r²SCAN gives LaNiSi3 [#65] a Ni–Si nearest-neighbor distance of 2.30 Å and a La–Si nearest-neighbor distance of 3.08 Å. r²SCAN predicts that ScTi2TaN4 [#10] has a Ti–N nearest-neighbor distance of 2.13 Å, a Ta–N nearest-neighbor distance of 2.17 Å and a Sc–N nearest-neighbor distance of 2.19 Å.